First-principles data

r2SCAN+rVV10 run on single Pb adatom on a free-standing pristine hexagonal SiO2 bilayer, where it lands finished: Bader partial charge of lead = 0.03 e, Hirshfeld moment on Pb = 1.83 μB, net magnetic moment (spin) = 2 μB, shortest Pb-O distance = 2.80 Å